DFT results

[r2SCAN] MnCo4Ru2B5 (space group #164): density = 7.98 g/cm³, cohesive energy = 5.51 eV/atom, states at Fermi level = 0.363 per eV per atom
[PBEsol] Ta4Ir5As5 (space group #82): magnetic moment = 0.00 μB/atom
[r2SCAN] Mn2FeRu (space group P4/mmm), (001) surface: surface energy = 2.36 J/m2
[r2SCAN] (111)-oriented MoMnC surface (space group #14): surface energy = 2.68 J/m2
[r2SCAN] Sr7Al2Ti4V2As2O17 (space group #139): magnetic moment = 0.00 μB/atom
[r2SCAN+rVV10] Ni2HfZrS6 (space group #43): magnetic moment = 0.00 μB/atom
[r2SCAN] Ba2Al2Se5 (space group #61): formation energy = -1.68 eV/atom
[r2SCAN] Zr2Nb2Mn6ZnGa (space group P-3m1): magnetic moment = 0.00 μB/atom
[r2SCAN] Fe4Ge3 (space group R-3m): largest atomic moment = 2.66 μB, magnetisation = 0.00 T, size of the spin polarisation at Fermi level = 0.00 %, lead of parallel spins over the best other order = -8 meV per magnetic atom
[r2SCAN+U] Mg4W2O9 (space group #15): bulk modulus = 158 GPa
[r2SCAN+rVV10] MgGe2Se5 (space group C2/m): volume = 25.1 Å³/atom
[r2SCAN] MgZnBeO3 (space group #31): magnetic moment = 0.00 μB/atom
[r2SCAN] Co2PtCu2 (space group #123): calculated band gap = 0.00 eV
[r2SCAN] InGe3N5 (space group #9): formation energy = -0.04 eV/atom
[r2SCAN] SrOs2As2 (space group #139): volume = 20.2 Å³/atom
[HSE06] LiBiO3 (lithium bismuthate) (space group #56): calculated least direct gap = 1.68 eV [lab value: optical gap = 1.8 eV (diffuse reflectance)]
[r2SCAN] Co2Rh3 (space group #164): bulk modulus = 237 GPa
[r2SCAN] WIr3Si4 (space group #11): formation energy = -0.55 eV/atom
[r2SCAN] Rb3Al2(NO2)F10 (space group #25): magnetic moment = 0.00 μB/atom
[r2SCAN] Tc5RuSb (space group P21/m), no spin: volume = 14.9 Å³/atom
[r2SCAN] LiGa2AsSe2 (space group #119): formation energy = -0.84 eV/atom
[r2SCAN] Hf4Mn5NiSi2 (space group #38): magnetic moment = 0.44 μB/atom
[r2SCAN] elpasolite Rb2KScF6 (space group Fm-3m): shear modulus = 16.3 GPa, Young's modulus = 42.9 GPa
[r2SCAN] SnSi5 (space group #164): formation energy = 0.05 eV/atom
[r2SCAN] MgTaN2 (space group Cmcm): density = 9.49 g/cm³, energy above competing phases = 4 meV/atom, cohesive energy = 6.17 eV/atom, states at Fermi level = 0.05 per eV per atom
[r2SCAN+rVV10] (112)-oriented CuAu-ordered InGaSb2 surface: surface energy = 0.59 J/m2
[r2SCAN] (310)-oriented TlAuS2 surface (space group #127): surface energy = 0.23 J/m2
[r2SCAN] K3OsNb2O9 (space group #63): formation energy = -2.34 eV/atom
[r2SCAN+U+rVV10] Bi2Cu3O6 (space group #166): volume = 14.9 Å³/atom
[r2SCAN] (211)-oriented AgAu2AsS4 surface (space group #121) (remark: perhaps lowered by a distortion): surface energy = 0.08 J/m2
[r2SCAN] (10-10)-oriented Fe2P-type zirconia surface: ionization potential = 7.71 eV
[r2SCAN] Ba2NiPdNH (space group Pmmm): volume = 19.3 Å³/atom